Simulation summary

cubic thallium iodide (Fm-3m, no. 225) was studied in PET-MAD-S 1.6 (machine-learned potential) (remark: doubtful: it includes the strain energy of another functional's geometry), where its total energy with respect to the CsCl structure type equals -11.17 meV/atom.
Within DFT (PBE), rhombohedral gallium bismuthide (R-3m, no. 166) (remark: doubtful) is found to have a total energy with respect to the CsCl structure type of 37.20 meV/atom.
L10 CoPt (P4/mmm) was studied in WC (remark: doubtful: it includes the strain energy of another functional's geometry), where its total energy with respect to the CsCl structure type equals -188.1 meV/atom.